With r2SCAN+rVV10//rev-vdW-DF2, we obtain for HI adsorbed at 7.3 I nm⁻² precoverage on the Al-terminated γ-TiAl(110) surface (slab cell with a surface area of 1.37 nm²) (remark: the same calculation in rev-vdW-DF2 missed its lab check on clean surfaces; the surface itself rearranges; the layer rearranges into a lower form than its reference; the layer has a lower arrangement that the search missed; the search may have missed a lower arrangement of the layer; may include a further rebuilding of the surface; the slab's lower magnetic state isn't used) a binding energy to the surface (negative if bound) of -0.32 eV and a change in adsorption energy relative to the clean surface (positive = weaker binding) of -0.04 eV.